{"formula": "tetragonal Ca₂ScBiO₆", "sg": "P4/mmm", "xc": "MACE-MPA-0 (machine-learned potential)", "lowest zone-center optical phonon frequency (negative if imaginary) [cm-1]": -146.7}
{"formula": "InSe", "sg": "I4/mcm", "xc": "r2SCAN", "lowest zone-center optical phonon frequency (negative if imaginary) [cm-1]": -39.22}
{"formula": "monoclinic ZrTi₃O₈", "sg": "P2", "xc": "GFN1-xTB (tight binding)", "lowest zone-center optical phonon frequency (negative if imaginary) [cm-1]": 101.8}
{"formula": "orthorhombic HfSiO₄", "sg": "Cmmm", "xc": "optB88-vdW", "lowest zone-center optical phonon frequency (negative if imaginary) [cm-1]": 187.8}
{"formula": "trigonal InGa₃S₄", "sg": "P3m1", "xc": "PBE+D3(BJ)", "lowest zone-center optical phonon frequency (negative if imaginary) [cm-1]": 23.10}
{"formula": "tetragonal Co₂GaAl", "sg": "P4/mmm", "case": "uniaxial strain ∥ [110]: +3%", "xc": "PBE", "lowest zone-center optical phonon frequency (negative if imaginary) [cm-1]": 167.2}
{"formula": "monoclinic TiCrN₂", "sg": "P2/m", "xc": "MACE-MPA-0 (machine-learned potential)", "lowest zone-center optical phonon frequency (negative if imaginary) [cm-1]": 60.86}
{"formula": "cubic Si₅Ge₃", "sg": "P4̄3m", "case": "at a pressure of 2 GPa", "xc": "GFN1-xTB (tight binding)", "lowest zone-center optical phonon frequency (negative if imaginary) [cm-1]": 72.06}